Computed values

According to r2SCAN+D3(BJ), triclinic Zn4SeS3F4 (No. 1) has a lowest zone-centre optic mode frequency (negative when imaginary) of 28.86 cm⁻¹, an average high-frequency dielectric constant of 3.501 and a n_avg (long-wavelength limit, mean over directions) of 1.871.
According to PBEsol, hexagonal MgZr6Sn (No. 187) has a lowest zone-centre optic mode frequency (negative when imaginary) of 87.92 cm⁻¹.
According to PBEsol, trigonal Sn2Ge3C (No. 156) (+2.4% biaxial strain in the (10-10) plane) has a lowest zone-centre optic mode frequency (negative when imaginary) of 44.49 cm⁻¹.
According to r2SCAN+D3(BJ)-ATM, hexagonal BaZnBO3F (No. 174) (+3% biaxial strain in the (11-20) plane) has a lowest zone-centre optic mode frequency (negative when imaginary) of 104.8 cm⁻¹, an average high-frequency dielectric constant of 2.873 and a n_avg (long-wavelength limit, mean over directions) of 1.695.